Task: estimate the DFT-HSE06 result for the (010) face of potassium palladium sulfide K2PdS2 (space group Cmc21) (5.7 Å film).
Answer: calculated band gap 2.0 eV

Q: What does DFT-HSE06 give for HfSnPtS6 (space group P312)?
A: The calculated band gap is 2.2 eV.

Q: What does DFT-PBEsol give for the Cl1 Gd1 O3 Se1(010) surface (space group Pnma) (7.0 Å film)?
A: The calculated band gap is 3.0 eV.

Task: estimate the HISS result for intermetallic Fe3Co2Ni (space group P4mm).
Answer: calculated band gap 0.0 eV

Task: estimate the HSEsol result for the (001) surface of TaNiGe (space group Pnma) (3.6 Å film).
Answer: calculated band gap 0.0 eV

Task: estimate the DFT-HSE06 result for the (11-20) face of potassium lutetium oxide KLuO2 (space group P63/mmc) (5.0 Å film).
Answer: calculated band gap 2.6 eV

Task: estimate the DFT-HSE06 result for the ordered CdS0.6Te0.4(100) surface (space group Imm2) (4.3 Å film).
Answer: calculated band gap 3.0 eV
In the lab, CdS0.6Te0.4 (alloy) shows an optical gap of 1.54 eV (film, direct allowed transition, Tauc plot).

Task: estimate the HSEsol result for Al1 Bi1 Ge1 Sr2 (space group P21/m).
Answer: calculated band gap 0.0 eV

Q: What does DFT-r2SCAN give for the (100) face of strontium palladium gallium silicide SrPd2GaSi (space group P4/nmm) (4.3 Å film)?
A: The calculated band gap is 0.0 eV.

Q: What does DFT-r2SCAN give for Zr8C3N2 (space group C2/m)?
A: The calculated band gap is 0.0 eV.

Q: What does DFT-PBEsol give for intermetallic MgLa3Ce3Sn (space group P-4m2)?
A: The calculated band gap is 0.0 eV.

Task: estimate the DFT-HSE06 result for the ordered Cd0.2Zn0.8Se0.8Te0.2(100) surface (space group I-4m2) (4.1 Å film).
Answer: calculated band gap 2.8 eV

Task: estimate the DFT-r2SCAN result for the cadmium lead sulfide CdPbS2 (space group C2/m).
Answer: calculated band gap 1.0 eV

Task: estimate the DFT-HSE06 result for the intermetallic ScZr2Ni2(100) surface (space group P4/mbm) (14.5 Å film).
Answer: calculated band gap 0.0 eV

Task: estimate the DFT-HSE06 result for the Al3 As5 B1 Ga1(100) surface (space group Imm2) (3.9 Å film).
Answer: calculated band gap 2.1 eV

Q: What does DFT-r2SCAN give for a (001) slab of intermetallic Ni2Al5 (about 10 Å thick)?
A: The calculated band gap is 0.0 eV.